First-principles data

CaAuAs (space group P63/mmc), (10-12) surface; r²SCAN+rVV10; γ_surf 0.90 J/m^2
Mn4NbHf (space group P6_3mc, no. 186), (11-22) facet; DFT-PBEsol; γ_surf 3.05 J/m^2
RbAgNO3F (space group Pnn2, no. 34), (0 1 1) facet; DFT-r2SCAN; γ_surf 0.26 J/m^2
La3Li3As4 (space group I-43d, no. 220), (4 1 1) facet; DFT-r2SCAN; γ_surf 0.59 J/m^2
CrLu3Pr3SbTe (space group Pnnm, no. 58), (1 1 0) facet; DFT-r2SCAN; γ_surf 0.84 J/m^2
TeSeO4 (space group Ima2, no. 46), (1 1 0) facet; DFT-r2SCAN; γ_surf 0.37 J/m^2
RuLa2N3 (space group Immm, no. 71), (0 1 3) facet; DFT-r2SCAN; γ_surf 1.38 J/m^2
Cu2AgAsS4 (space group Pmn2_1, no. 31), (0 1 0) facet; r²SCAN+rVV10; γ_surf 0.37 J/m^2
As2TeSeS (space group P2_1/m, no. 11), (0 0 1) facet; r²SCAN+rVV10; γ_surf 0.17 J/m^2
Zr2Nb2C3 (space group C2/m), (001) surface; DFT-r2SCAN; γ_surf 2.32 J/m^2
Co2FeB (space group Pnma, no. 62), (1 0 1) facet; DFT-r2SCAN; γ_surf 2.69 J/m^2
Ir2P (space group Fm-3m), (111) surface; DFT-r2SCAN; γ_surf 2.05 J/m^2